DFT results

| Formula | Space group | Theory | Remark | Maximum zone-center phonon frequency (no LO-TO splitting) [cm⁻¹] |
|---|---|---|---|---|
| AlMoN2 | P-3m1 | r2SCAN meta-GGA | without LO-TO splitting | 739 |
| rhombohedral GaBiSe2Te | R3m, rhombohedral | PET-OMAD-S+D3(BJ) (machine-learned potential) | without LO-TO splitting | 180 |